DFT results

| Compound | Theory | Nearest-neighbour C_ads–Mo_surf distance [Å] | Nearest-neighbour O_ads–Mo_surf distance [Å] | Longest carbon-carbon bond length in the adsorbate [Å] | Largest C-O bond length inside the adsorbate [Å] |
|---|---|---|---|---|---|
| CH$_3$C(O)$_2$CHC(CH$_3$)O* on Mo(110) | rev-vdW-DF2 | 2.31 | 2.10 | 1.51 | 1.52 |